Calculated properties

With r2SCAN, we obtain for the Pd-doped Σ17(410)[001] symmetric tilt grain boundary in fcc Cu (most stable site, one solute atom per 0.79 nm²) a minimum Pd-Cu distance from the solute of 2.63 Å, a net atomic charge of the Pd solute (Bader) of -0.27 e and a palladium solute atomic volume from Voronoi analysis of 14.8 Å³.